Computed values

Crystal & Space group & Case & Functional & Ionization energy [eV] \\
\hline
GaAl4PAs4 & Cm & (010) surface, 8.0 Å film & r2SCAN & 5.64 \\